DFT results

compound, symmetry, case, method, remark, magnetic moment per atom [μ_B/atom]
Y3VCo8, R3m, -, PBE, -, 0.51
NiCo3Cu4, No. 123, -, PBE, -, 0.69
RuCo2Ni, P4/mmm, -, optB88-vdW, -, 0.91
SrTi2B2O7, R32, -, r²SCAN0, -, 0.17
Ni2KO3, No. 12, -, r2SCAN, -, 0.00
ZnMnOS, No. 156, -, LDA+U, -, 1.25
Ba2MnMoSe6, I4/m, -, PBEsol, not the ground state; doubtful: a reported test of magnetic order or of stability may not show what is said of it, 0.28
Ni4Cd2Si7, C2/m, -, PBE, -, 0.00
VCa3LiO6, No. 167, -, PBE+U, -, 0.00
VCdCuF6, No. 163, -, r2SCAN, -, 0.22
MnTiBa2O6, No. 225, -, HSE06, not the ground state, 0.30
LaNd, No. 166, (0001) plane strained biaxially by -0.75%, PBEsol, -, 2.02
NiAuPtFe, No. 47, -, PBE, not the ground state, 1.06
Pt9Gd2Mg, No. 160, -, PBE+U, -, 1.18
Ce2NAs, No. 156, -, WC, -, 0.50
Ga2VMg, No. 215, -, PBE, -, 0.76